Simulation summary

crystal  symmetry  method  result  experimental value
In<sub>2</sub>HgS<sub>4</sub>  I-4  r2SCAN  calculated density 5.05 g/cc; signed distance to the hull of all other phases (positive above) 40 meV per atom; atomisation energy per atom 3.04 eV atom⁻¹  In2HgS4 (spinel, Fd-3m): density = 5.815 g/cm³ (calculated from lattice parameter, X-ray density)
Sn<sub>2</sub>Ag<sub>2</sub>SrTe<sub>4</sub>  R-3m  r²SCAN+rVV10  static ε<sub>r</sub> 61  -
RhFeSr<sub>2</sub>O<sub>4</sub>  I4/mmm  r2SCAN  E<sub>f</sub> -2.1 eV atom⁻¹  -
ScBiN<sub>2</sub>  R-3m  r²SCAN+rVV10  volume per atom 14 Å^3/atom  -
GaCsS<sub>2</sub>-mC16  -  r²SCAN, of the electrons alone, at long wavelengths  Δn 0.224; refractive index 1.915  -
half-Heusler CoTiAs  -  HSE06  computed energy gap 1.8 eV  -
KBCN  Cc  r²SCAN+rVV10  calculated density 1.77 g/cc; signed distance to the hull of all other phases (positive above) 587 meV per atom; atomisation energy per atom 5.06 eV atom⁻¹  -
NiRb<sub>2</sub>P<sub>2</sub>  Cmcm  r²SCAN+rVV10  volume per atom 26 Å^3/atom  -
Pd<sub>4</sub>RbS<sub>2</sub>  Cmmm  r²SCAN+rVV10  largest principal plasma frequency 3.05 eV; plasma frequency anisotropy (ω<sub>p</sub>,max − ω<sub>p</sub>,min) 2.15 eV  -
Sn<sub>2</sub>AgNaTe<sub>3</sub>  R3m  PBE  calculated density 5.48 g/cc; signed distance to the hull of all other phases (positive above) 53 meV per atom; atomisation energy per atom 2.80 eV atom⁻¹  -
Li3MnCuAs2  Pmm2  r2SCAN  net magnetic moment μ 0.0 μ_B/atom  -
LaRhSi2  Cmcm  anisotropic Eliashberg theory in PBEsol  anisotropic Eliashberg T<sub>c</sub> 3.3 K  superconducting temperature = 3.42 K (oC16 (CeNiSi2 type))